formula  space group  functional  density [g/cm³]  energy above competing phases [meV/atom]
Sr₁₆V₇MoO₃₂  C2/m  HSEsol  5.44  4